First-principles data

With r2SCAN+rVV10, we obtain for a wurtzite-type Al₀.₆₇Sc₀.₃₃N(0001) capacitor with Ti-terminated TiN(111) electrodes at zero bias (8 cation planes thick, ordered alloy with zigzag chains of the rarer cation, rock-salt TiN strained to fit the film, single domain, with Ga in place of all the outermost cations at its top interface, polarized toward the top interface, at the interface that the polarization points toward) (remark: not checked against measurements; the electrode is strained by up to 5.6%; an interface reacted; the film reconstructed here) a density of atomic contacts across the interface between film-side N and electrode-side Ti of 32.6 per nm², a minimum N(film)–Ti(electrode) interatomic distance d_min of 2.07 Å, an average length of interfacial contacts between N atoms of the film and Ti atoms of the electrode of 2.07 Å, a density of atomic contacts across the interface between film-side Ga and electrode-side Ti of 25.3 per nm², a minimum Ga(film)–Ti(electrode) interatomic distance d_min of 2.58 Å and an average length of interfacial contacts between Ga atoms of the film and Ti atoms of the electrode of 2.85 Å.